Calculated properties

According to r2SCAN+D3(BJ), hcp lanthanum (uniaxial ε_[11-20] = +2.4%, ε_⊥ = 0) has a density of states within about 0.2 eV of the Fermi level of 1.863 states/eV per atom, a mean Fermi velocity of 3.624 10⁵ m/s, an energy relative to the unstrained cell of 2.818 meV/atom and a uniaxial stress, positive in tension of 1.007 GPa. At the GGA-PBE level, Ba2TiRuO6 (P4/mmm) shows an energy of formation of -2.4 eV per atom. According to HSE06, Cd5BeS3Se3 (P3m1, no. 156) has a theoretical band gap of 1.7 eV. According to GGA-PBE, ScGaAl2N4 (Pm, no. 6) has a mean electron mass of 0.32 electron masses. At the PW91 level, RbScCuN2 (P-4m2, no. 115) (+3.6% [100]/[001] shear strain) shows a density of states within about 0.2 eV of the Fermi level of 0.699 states/eV per atom and a largest spin moment on one atom of 0.000 μB. At the GGA-PBEsol level, Ru3Co (Pmm2) shows a volume of 13 Å³ per atom. At the AM05 level, antifluorite potassium monoxide shows a theoretical band gap of 2.0 eV. At the GLLB-SC level, PbZnSe2 (P3m1, no. 156) shows a theoretical band gap of 1.3 eV. At the MACE-MPA-0 (machine-learned potential) level, Ag9CuIn2Sn4 (Cm, no. 8) ([100] axis strained uniaxially by +1%) shows a volume of 20 Å³ per atom. At the PET-OMAD-S (machine-learned potential) level, α-tin (Fd-3m, no. 227) ([001] axis strained uniaxially by -0.8%) shows a lowest optical phonon at the zone centre (negative if imaginary) of 183.3 cm⁻¹. According to GGA-PBEsol, InSc2N3 (Immm) has an energy of formation of -1.3 eV per atom. At the LDA level, BeAl (P-6m2) (at 2 GPa) shows a volume of 12 Å³ per atom. According to WC, ZrTa3AlC5 (R3m, no. 160) has a theoretical band gap of 0.0 eV. At the MACE-MPA-0 (machine-learned potential) level, Ba2NbSnO6 (P4/mmm, no. 123) shows a bulk modulus of 108 GPa. At the TPSS level, KTiPCl (R3m, no. 160) shows a mean Fermi velocity of 0.863 10⁵ m/s and a largest spin moment on one atom of 0.769 μB. According to GGA-PBEsol, pyrite-type magnesium fluoride has a mean electron mass of 0.50 electron masses. At the HSE06@PBE level, wurtzite SiGe (uniaxial ε_[1-100] = +2%, ε_⊥ = 0) shows a theoretical band gap of 0.7 eV. When Si0.5Ge0.5 (alloy, amorphous) is measured, the optical gap is 1.43 eV (film, hydrogenated a-Si,Ge:H, about 50 at.% Ge, magnetron sputtered, Tauc plot). At the PET-OMat-S (machine-learned potential) level, Fe2BiAsO6 (R3, no. 146) (biaxial ε_∥ = +2%, (0001) plane) shows an energy relative to the unstrained cell of 6.855 meV/atom and a mean in-plane stress, positive in tension of 3.980 GPa. According to GLLB-SC, a two-dimensional crystal of MgGeSe2 has a theoretical band gap of 2.0 eV. At the GFN1-xTB (tight binding) level, WMo3S6Se2 (P-6m2, no. 187) (remark: doubtful: it relaxed to a cell whose proportions differ from the given one's by over 8%) shows a hole mass (harmonic mean over directions) of 1.175 m_e, a shear modulus (Hill average) of 27.92 GPa, a Young's modulus (Hill average) of 71.48 GPa, an elastic constant C11 of 157.3 GPa and an elastic constant C12 of 37.27 GPa. According to GGA-PBEsol, FeCo2Ni (P4/mmm, no. 123) ((001) biaxial strain, ε_∥ = +3.6%, ε_⊥ = 0) has a mean distance to the nearest neighbour of 2.505 Å, a shortest distance from Fe to its first shell of neighbours of 2.532 Å and a longest distance from Fe to its first shell of neighbours of 2.538 Å. At the GGA-PBE level, Ir2Pd2GeSi3 (Pm, no. 6) shows a density of states within about 0.2 eV of the Fermi level of 0.286 states/eV per atom. According to GGA-PBEsol, Sn4STe3 (Pm, no. 6) has a lattice constant a of 7.552 Å, a lattice constant b of 4.355 Å, a lattice constant c of 7.634 Å, a density of 6.244 g/cm³, a mean distance to the nearest neighbour of 2.939 Å and a β of the conventional cell of 109.5 °. At the SevenNet-0 (machine-learned potential) level, Hg5Se2Te3 (Cm, no. 8) shows an energy of formation of -0.2 eV per atom. According to vdW-DF-cx, Pb3SeTe2 (P3m1, no. 156) (remark: doubtful: it includes the strain energy of another functional's geometry) has an energy of formation of -0.2 eV per atom. According to r²SCAN, Ti4CN3 (Pm-3m, no. 221) (at 7.5 GPa) has a Poisson's ratio (Hill average) of 0.212, a longitudinal speed of sound in a polycrystal of 10.73 km/s, a transverse speed of sound in a polycrystal of 6.491 km/s and an elastic Debye temperature of 1013 K. According to MACE-MPA-0 (machine-learned potential), HfSiC2 (P3m1, no. 156) (uniaxial ε_[0001] = +2%, ε_⊥ = 0) (remark: doubtful: it relaxed to a cell whose proportions differ from the given one's by over 8%) has an energy relative to the unstrained cell of 2.471 meV/atom and a uniaxial stress, positive in tension of 2.837 GPa. According to GGA-PBEsol, Pt6GeSi2 (P31m, no. 157) (biaxial ε_∥ = +0.75%, (0001) plane) (remark: doubtful: the cell's symmetry or starting geometry may have kept it from a lower structure) has a density of states within about 0.2 eV of the Fermi level of 0.182 states/eV per atom, an energy relative to the unstrained cell of 0.507 meV/atom and a mean in-plane stress, positive in tension of 1.090 GPa. At the GW (G0W0@PBE) level, wurtzite aluminum arsenide shows a theoretical band gap of 2.4 eV. As measured, AlAs (zinc blende, F-43m) has a band gap of 2.2 eV (300 K). According to SevenNet-0 (machine-learned potential), lithium zinc niobate (LiZnNbO4) (P4122, no. 91) (biaxial ε_∥ = -1%, (100) plane) has an energy relative to the unstrained cell of 1.249 meV/atom and a mean in-plane stress, positive in tension of -1.738 GPa. According to HSE06, CsCu2I3 (Cmcm, no. 63) has a theoretical band gap of 3.5 eV. At the GLLB-SC level, orthorhombic sodium hydroxide shows a theoretical band gap of 6.8 eV.